Calculated properties

compound	case	theory	remark	Bader charge of O (ground state) [e]
low-cristobalite SiO$_{2}$ (101) facet terminated by single silanols at 4.9/nm²	surface O atom (bonded to H and Si, and to Hf of the adsorbate; 0.1 Å below the adsorbate-free surface's top heavy atom) beside the adsorbed product of the step O-Hf(NEtMe)3* + H → O-Hf(NEtMe)2* + HNEtMe (earlier: Hf(NEtMe)4 binds at O-H and loses NEtMe as HNEtMe), coverage 0.61 per nm²	r2SCAN on r2SCAN+rVV10 geometries	the product may have lower forms	-1.50